Calculated properties

Formula	Method	Height of Pd above the clean surface's top atoms [Å]	Displacement of Pd from the lattice site [Å]	Distance from Pd to the nearest Si [Å]	Distance from Pd to the nearest Nb [Å]	Bader charge of Pd [e]	Largest displacement of a host atom [Å]
Si-terminated NbSi2(10-12) slab with Pd substituted at one Si site 4.1 Å below the surface	rev-vdW-DF2	-4.02	0.12	2.51	2.72	-0.81	0.25